Formula  Functional  Remark  Result
bond scission of adsorbed AlHI2 that gives AlHI* and I* on molybdenum (110)  harmonic transition-state theory on optB88-vdW//rev-vdW-DF2  the same calculation in rev-vdW-DF2 missed its lab check on barriers; an adsorbate has partly split  log10 of the backward rate constant in s⁻¹ (300 °C, per site at unit coverages) 9.4
dissociation of adsorbed cyclo[CH2CH2CH2CH2CH2CH2] into cyclo[CH2CH2CH2CH2CH2CH]* and H* on Ru(0001)  harmonic transition-state theory on RPBE//rev-vdW-DF2  -  log10 of the backward rate constant in s⁻¹ (300 °C, per site at unit coverages) 7.4; log10 of the reaction probability per collision from the gas (300 °C) -13.8